| crystal | symmetry | case | functional | mean distance to the nearest neighbour [Å] | distance between the film's outermost nuclei [Å] | shortest distance between two atoms [Å] |
|---|---|---|---|---|---|---|
| Li2BaSi(100) surface | Pmmn | t_film = 7.0 Å | DFT-PBE | 2.792 | 4.971 | 2.555 |